The reaction O-H* + Sn(NMe2)4 → O-Sn(NMe2)3* + HNMe2 (first ligand exchange) on monoclinic ZrO2(-111) bearing 4.5 bridging OH per nm² (hydroxylated) (simulation box cross-sectional area: 1.33 nm2) was studied in r²SCAN+rVV10, where its post-reaction bond distance R(Sn-O) of the newly formed bond equals 2.01 Å.